Computed values

formula; space group; system; method; result
wurtzite boron phosphide; P63mc; biaxially strained by +2.25% in the (11-20) plane, cell otherwise fixed; GFN1-xTB (tight binding); "E_strain 15.52 meV/atom; direction-averaged in-plane stress σip (positive for tension) 8.784 GPa"
Nowotny–Juza lithium zinc arsenide; -; -; GGA-PBEsol; highest Γ-point phonon frequency of the simulation cell 333.3 1/cm